DFT results

According to r2SCAN, cubic Sc4Cu3Ag (Im-3m) (remark: doubtful: it includes the strain energy of another functional's geometry) has an energy of mixing from ScAg and ScCu in the Pm-3m structure of 21.27 meV/atom.